Simulation summary

* cyclo[CH(O)CHCHCHCH] adsorbed on Ru(0001): rev-vdW-DF2 (remark: this method missed its lab check) formation energy E_f with respect to gaseous H2O, CH4 and H2 4.41 eV
* oxygen vacancy near the SiO2/Si(110) interface, 5.5 Å into the amorphous SiO2 from interface 2, at a site bonded to 2 Si, Fermi level at the VBM of Si, against O2 molecules: DFT-r2SCAN (remark: one site in one model; not checked against measurements) E^f (q = +1) 7.94 eV, E^f (q = 0) 6.15 eV
* self-trapped holes (peroxide, charge state +2) in amorphous Ga-Zn-O (Ga:Zn = 1:1), on atoms within a few Å of an O site at the top of the valence band, originally bonded to Zn at 1.84 Å, Zn at 1.85 Å, Zn at 1.94 Å, Fermi level at the conduction band minimum, against the perfect film: DFT-r2SCAN (remark: a learned potential made the glass; not checked against measurements, and a related check on crystals missed; one site in one model; the holes would rather be in the valence band) defect formation energy E^f[X^q] for q = +2 4.36 eV
* Ru/Si-terminated CsCl-structured RuSi(110) with adsorbed cyclo[C(CH2CH3)CH2CH2CH2CH2]: RPBE//rev-vdW-DF2 (remark: the same calculation in rev-vdW-DF2 missed its lab check) E_form using CH4 gas and H2 gas as references 7.24 eV